DFT results

Q: What does PBEsol give for CsRbLiSb (cesium rubidium lithium antimonide) (space group P21/m)?
A: The electron effective mass m* is 0.17 m_e.